Computed values

rev-vdW-DF2//r2SCAN+rVV10 gives a neutral As atom on C's site in diamond(111):H (lateral cell area of 0.88 nm²) (remark: r2SCAN+rVV10 missed its lab check; a carrier lies partly on the slab's underside; its electronic state is in doubt) a segregation energy from the eighth atomic layer to the second atomic layer (negative if favourable) of -1.67 eV, a segregation energy from the eighth atomic layer to the third atomic layer (negative if favourable) of -0.62 eV, a segregation energy from the eighth atomic layer to the fourth atomic layer (negative if favourable) of -0.18 eV and a segregation energy from the eighth atomic layer to the top atomic layer, with that site's H gone to the gas as ½ H2 (negative if favourable) of -5.92 eV.